Simulation summary

Within r²SCAN, tetragonal Sr2LaRh4Sn3 (space group P-4m2) is found to have a calculated Eg of 0.00 eV.
orthorhombic Cr3Ta8O24 (space group Pmm2) was studied in HSE, where its largest magnitude of the magnetisation integrated over one Cr-centred atomic sphere equals 2.68 Bohr magnetons.
Within HSE, beta-Sr2CrO4 (space group Pna21) is found to have a largest magnitude of the magnetisation integrated over one Cr-centred atomic sphere of 1.54 Bohr magnetons.
Within r2SCAN+rVV10, rhombohedral TlIrO3 (space group R-3) is found to have a ⟨q_Bader⟩(Tl) of 0.85 e, a ⟨q_Bader⟩(Ir) of 1.96 e and a ⟨q_Bader⟩(O) of -0.94 e.